Calculations on MoCoZn2 (space group P4mm, no. 99) with r2SCAN meta-GGA yield a reflection dip wavelength λ_dip of 480 nm and a R at the reflectance dip of 54 %.

Calculations on Ba7Ir(BO3)6 (space group R-3, no. 148) with r2SCAN meta-GGA yield an average QTAIM charge of Ba of 1.63 e, an average QTAIM charge of Ir of 1.81 e, an average QTAIM charge of B of 2.39 e and an average QTAIM charge of O of -1.53 e.